Computed values

formula, system, method, E_vac − E_CBM [eV]
tetragonal AgGaS₂(110), 6.1 Å thick layer, PW91, 4.13